{"formula": "MgHfZrPd", "sg": "P4mm", "case": "(110) surface plane, 11.5 Å thick film", "xc": "r²SCAN+SOC", "work function Φ [eV]": 3.93}
{"formula": "cubic BaSnO3", "sg": "Pm-3m", "case": "Mg substituting for Sn, 1 in 8", "xc": "WC", "remark": "doubtful: a missing or small moment may come from starting with too little spin, or none", "net spin magnetic moment per cell [Bohr magnetons]": 0.000, "max. atomic spin moment ms [Bohr magnetons]": 0.000}
{"formula": "InGa₅Te₄S₂", "sg": "Cm", "case": "freestanding sheet, 1L", "xc": "rVV10", "hole conductivity effective mass (directional harmonic mean) [mₑ]": 0.307}
{"formula": "Hf₃Zr₄TiN₈", "sg": "R3̄m", "xc": "GGA-PBEsol", "N(E) within ~0.4 eV of EF [states/eV per atom]": 0.331}
{"formula": "Hf₄C₂SbTe", "sg": "P6̄m2", "case": "N on the C site (NC), 1 of 8 replaced", "xc": "r²SCAN", "cell length a [Å]": 3.484, "c-axis lattice parameter [Å]": 13.24, "mean dopant–neighbour distance over the 6 closest atoms [Å]": 2.327, "relative change in volume per atom [%]": -0.380}
{"formula": "GaS2", "sg": "P-1", "xc": "PBEsol+D3", "remark": "doubtful", "hole conductivity effective mass (directional harmonic mean) [mₑ]": 2.645}
{"formula": "Au8InSn2", "sg": "C2/m", "case": "(001) surface, 12.9 Å film", "xc": "GGA-PBEsol", "N(E) within ~0.2 eV of EF [states/eV per atom]": 0.296}
{"formula": "K₄W₂OCl₁₀", "sg": "Fmmm", "case": "Br on the Cl site (BrCl) (3-fold site), 1 of 20 replaced", "xc": "HSE", "remark": "doubtful: the cells may differ in a second way, such as a distortion that only some of them made, so their differences needn't come from the stated change", "N(E) within ~0.4 eV of EF [states/eV per atom]": 0.239}